Calculated properties

compound & space group & case & functional & remark & result \\
\hline
InRh$_2$Ta$_2$ (001) & I4/mmm & 8.4 Å thick film & TM & - & D(E) averaged from about 0.2 eV below to about 0.2 eV above E$_F$ 1.113 states/eV per atom \\
Sc$_3$Sb$_2$Te & C2/m & - & OFR2 & - & D(E) averaged from about 0.2 eV below to about 0.2 eV above E$_F$ 0.398 states/eV per atom \\
Zn$_2$Au$_2$CaSr (11-20) & P-3m1 & 6.8 Å thick film & BEEF-vdW & doubtful & D(E) averaged from about 0.2 eV below to about 0.2 eV above E$_F$ 0.625 states/eV per atom \\
Ti$_6$CN$_2$ (001) & P4$_2$/mnm & 13.7 Å thick film & DFT-HSE06 & - & D(E) averaged from about 0.2 eV below to about 0.2 eV above E$_F$ 0.444 states/eV per atom \\
Hf$_2$S & P6$_3$/mmc & - & vdW-DF-cx & - & D(E) averaged from about 0.2 eV below to about 0.2 eV above E$_F$ 0.412 states/eV per atom \\
Rh3PtAl4 & P4/mmm & (110) surface, 6.2 Å film & DFT-r2SCAN & - & D(E) averaged from about 0.2 eV below to about 0.2 eV above E$_F$ 0.490 states/eV per atom \\
In$_4$CuPd$_5$ (110) & P4/mmm & 6.8 Å thick film & DFT-r2SCAN & doubtful & D(E) averaged from about 0.2 eV below to about 0.2 eV above E$_F$ 0.400 states/eV per atom \\
Ga$_2$Co$_2$Y (100) & P4/nmm & 8.1 Å thick film & TM & - & D(E) averaged from about 0.2 eV below to about 0.2 eV above E$_F$ 0.888 states/eV per atom; spin polarization P close to the Fermi level -10.09 %; largest on-site spin moment 1.400 μB \\
Bi$_2$AuSb & R-3m & - & HISS & - & D(E) averaged from about 0.2 eV below to about 0.2 eV above E$_F$ 0.409 states/eV per atom; average v$_F$ 13.52 10⁵ m/s \\
NpAs$_2$ (100) & P4/nmm & 3.9 Å thick film & DFT-PBEsol & - & D(E) averaged from about 0.2 eV below to about 0.2 eV above E$_F$ 2.282 states/eV per atom; spin polarization P close to the Fermi level 91.54 %; largest on-site spin moment 2.902 μB \\
SnTi$_6$Sb$_2$ (10-10) & P-62m & 12.4 Å thick film & DFT-PBEsol & - & D(E) averaged from about 0.2 eV below to about 0.2 eV above E$_F$ 1.255 states/eV per atom \\
Co$_3$IrRu (010) & Imm2 & 5.3 Å thick film & DFT-r2SCAN & - & D(E) averaged from about 0.2 eV below to about 0.2 eV above E$_F$ 1.036 states/eV per atom; spin polarization P close to the Fermi level -14.37 %; largest on-site spin moment 2.063 μB \\
HfIrGe & P63mc & (10-10) surface, 11.0 Å film & DFT (LDA) & doubtful: the cells may differ in a second way, such as a distortion that only some of them made, so their differences needn't come from the stated change & D(E) averaged from about 0.2 eV below to about 0.2 eV above E$_F$ 0.650 states/eV per atom \\
GaIrZr$_4$ (100) & I422 & 9.9 Å thick film & optB88-vdW & - & D(E) averaged from about 0.2 eV below to about 0.2 eV above E$_F$ 1.130 states/eV per atom \\
CaGe2 & - & (11-20) film, about 10 Å thick, with Ba for the outermost Ca & DFT-PBEsol & - & D(E) averaged from about 0.2 eV below to about 0.2 eV above E$_F$ 0.437 states/eV per atom \\
Ti$_4$C$_2$GeSn (11-20) & P-6m2 & 4.7 Å thick film & DFT-HSE06 & - & D(E) averaged from about 0.2 eV below to about 0.2 eV above E$_F$ 0.331 states/eV per atom \\